Simulation summary

Formula  System  Functional  Remark  Result
H-terminated Si(100)-(2×1) (one H per dimer atom)  surface Si atom (bonded to 3 Si, and to Al of the adsorbate; 0.1 Å above the adsorbate-free surface's top heavy atom) beside reacted Al(NMe2)3 (turned into C6H19AlN3 (with H from the slab, on Si)), surface coverage 0.85 nm⁻²  HSE06 ΔSCF on r2SCAN+rVV10 geometries  its lab check passed, but had no case like this; other products may be lower  Si 2p3/2 XPS peak position on a binding-energy scale zeroed at the adsorbate-free surface's vacuum level and calibrated with one measured line 103.60 eV; ΔBE(Si 2p3/2) vs. the substrate peak -0.31 eV
a-SiO2 (4.1 OH/nm²)  Si atom (in SiH2; bonded to 2 H, and to O and Si of the surface) of reacted SiH2 (inserted into a surface Si-O bond), surface coverage 0.69 nm⁻²  r2SCAN ΔSCF on r2SCAN+rVV10 geometries  its lab check passed, but had no case like this; one small patch, and a learned potential made the glass; the surface is metastable, as it has a lower form; other products may be lower  Si 2p3/2 XPS peak position on a binding-energy scale zeroed at the adsorbate-free surface's vacuum level and calibrated with one measured line 107.07 eV; ΔBE(Si 2p3/2) vs. the substrate peak -1.79 eV; initial-state term of ΔE_B(Si 2p3/2) relative to the substrate line -1.33 eV; final-state component of the Si 2p3/2 CLS (referenced to the substrate line) -0.46 eV